Simulation summary

- lanthanum molybdenum nitride LaMoN3 [P4mm]: PBE V/N 14.0 Å3/atom
- scandium indium gallium oxide ScIn2GaO6 [R3], -1% axial strain in the [1-100] direction: LDA (remark: doubtful) reciprocal of the direction-averaged inverse hole effective mass 1.880 mₑ
- cubic perovskite YAlO3 [Pm-3m], at 5 GPa: PBE0@PBE calculated Eg^dir 6.114 eV
- titanium hafnium silicide TiHf2Si6 [C222]: PBEsol mean density of states in a window of roughly ±0.2 eV centred on EF 0.381 states/eV per atom